DFT results

Experiment gives unstrained ZnS (2H, P63mc) a band gap of 3.91 eV (2 K, gap at Gamma). We ran r²SCAN on wurtzite ZnS (P63mc) (sheared by +3.6% between the [11-20] and [1-100] axes) and found that its computed electronic band gap is 2.55 eV.
We ran HSE06@PBE on monoclinic GeSi2N4 (Pm) (uniaxial strain ∥ [100]: +1.5%, transverse dimensions constant) and found that its computed electronic band gap is 4.84 eV.
Measurements on unstrained InP (F-43m) find a band gap of 1.34 eV (298 K). We ran GW (G0W0 from PBE) on zinc-blende InP (-1% equibiaxial strain in (001)) and found that its computed electronic band gap is 0.92 eV.
As measured, unstrained MgSiO3 (enstatite, Pbca) has a band gap of 8.8 eV (300 K, normal-incidence specular reflectance). When monoclinic MgSiO3 (C2/m) (+1.5% equibiaxial strain in (100)) is calculated with r²SCAN, the computed electronic band gap is 5.33 eV.
When trigonal CdZn2Se3 (P3m1) (+0.5% uniaxial strain parallel to [11-20]) is calculated with PBE0@PBE, the computed electronic band gap is 2.40 eV.
We ran PBE on orthorhombic IrPtO4 (Cmmm) (-1% uniaxial strain parallel to [100]) and found that its computed electronic band gap is 0.00 eV.
We ran LDA on a sheet of InGa5Te6 (+1.2% biaxial strain in its plane) and found that its computed electronic band gap is 1.40 eV.
Measurements on unstrained CsTlCl3 (perovskite) find an optical gap of 2.5 eV (approximate value). When cubic CsTlCl3 (Fm-3m) (-1% uniaxial strain parallel to [110]) is calculated with rSCAN, the computed electronic band gap is 1.20 eV.
We ran r²SCAN on cubic AuPd3 (Pm-3m) (keeping the AuAg3 lattice) and found that its computed electronic band gap is 0.00 eV.
When orthorhombic Li3SbAs2Cl2 (Fmm2) (at a pressure of 3 GPa) is calculated with PW91, the computed electronic band gap is 0.00 eV.
When orthorhombic Sr2PdO3 (Immm) is calculated with GW (G0W0 from PBEsol), the computed electronic band gap is 1.59 eV.
When rhombohedral InGa2AlO6 (R3) (-3% equibiaxial strain in (0001)) is calculated with HSE06@PBE, the computed electronic band gap is 4.61 eV.
We ran PBEsol on cubic IrSi (P213) (+1% uniaxial strain parallel to [001]) and found that its computed electronic band gap is 0.00 eV.
We ran PBE0@PBE on NaLaSn2O6 (Fm-3m) and found that its computed electronic band gap is 3.71 eV.
We ran PBEsol on ScVAs2 (R-3m) (-1.6% biaxial strain in the (0001) plane) and found that its computed electronic band gap is 0.00 eV.
When orthorhombic Hf3Mo2N5 (Immm) is calculated with PW91, the computed electronic band gap is 0.00 eV.